At the scalar-relativistic Hartree-Fock level, an isolated pair of neutral Li and Sc atoms (lowest electronic state found, relative to the separate atoms) (remark: not checked against measurements) shows a potential energy of interaction with the atoms 0.7 Å apart of 78.60 eV, a potential energy of interaction with the atoms 0.8 Å apart of 52.77 eV, a potential energy of interaction with the atoms 0.9 Å apart of 35.16 eV, a potential energy of interaction with the atoms 1 Å apart of 23.37 eV, a potential energy of interaction with the atoms 1.1 Å apart of 15.70 eV and a potential energy of interaction with the atoms 1.2 Å apart of 10.81 eV. At the scalar-relativistic ωB97M-V level, a free pair of neutral nitrogen and antimony atoms (lowest-lying state found, measured from the free-atom dissociation limit) (remark: not checked against measurements) shows a potential energy of interaction with the atoms 0.15 Å apart of 11635.5 eV, a potential energy of interaction with the atoms 0.2 Å apart of 6754.6 eV, a potential energy of interaction with the atoms 0.25 Å apart of 4186.1 eV, a potential energy of interaction with the atoms 0.3 Å apart of 2747.5 eV, a potential energy of interaction with the atoms 0.35 Å apart of 1904.4 eV and a potential energy of interaction with the atoms 0.4 Å apart of 1376.7 eV.